The (101) surface of KGaPo2 (I4/mcm) (11.0 Å film) was studied in HSE06, where its calculated energy band gap equals 1.60 eV.

Within r²SCAN, the (101) Sr2Cu surface (#140) (5.1 Å thick layer) is found to have a vacuum work function of 2.43 eV.

The (001) surface of LiLuS2 (I41/amd) (8.1 Å film) was studied in HISS+SOC, where its ionisation energy equals 5.90 eV.

Within PBEsol, the (010) Pt3S2Se2Te2 surface (#12) (7.7 Å thick layer) is found to have a surface energy γ of 0.92 J m-2.

A neutral H_{i} center in BaIrRhB2 (#119) (periodic cell with 25 atoms) was studied in HSE06, where its density of electronic states g(E) within roughly 0.4 eV on either side of the Fermi level equals 0.207 states/eV per atom.

Within r²SCAN, a neutral Va_{Sc} center (site 3 of 3) in Sc5AsTe5 (#12) (periodic cell with 33 atoms) is found to have a density of electronic states g(E) within roughly 0.4 eV on either side of the Fermi level of 0.316 states/eV per atom.

Within HSE06, SrCaSnPbTe4 (#10) is found to have an average distance d_avg from Pb to the 6 nearest atoms of 3.290 Å.

An In_{Ta} center (site 1 of 2) in 6R-tantalum(IV) sulfide (substituted fraction x = 1/8) was studied in r²SCAN (remark: doubtful: it includes the strain energy of another functional's geometry), where its ΔE_sub equals 2.64 eV.

Within PET-OMAD-S (machine-learned potential), the (110) Mg3HfAu4 surface (#123) (4.6 Å thick layer) is found to have a surface energy γ of 1.04 J m-2.

Within PBEsol, a neutral Va_{Ge} center (8-fold site) in Zr5Ge4 (#193) (36-site supercell, μ_Zr at the Zr-rich limit) is found to have a formation energy of -0.75 eV.

Within PBEsol, the (11-20) Sr2PdAl surface (#160) (17.4 Å thick layer) is found to have a surface energy γ of 0.68 J m-2.

Ta substituting for Ni in B2 NiMn (Pm-3m) (1 in 16) was studied in r²SCAN, where its a equals 2.934 Å, its avg. dopant–NN distance (8 neighbors) equals 2.591 Å and its relative variation of the volume per atom equals 1.556 %.